Calculated properties

Crystal & Theory & Remark & Computed Tauc optical gap [eV] & Optical constant n at 633 nm \\
\hline
Ta–Ti–Zr–O glass (17.4 at.% Ta, 7 at.% Ti, 6.1 at.% Zr and 69.6 at.% O) & r2SCAN with HSE06's shift & a learned potential made the glass & 4.37 & 2.211 \\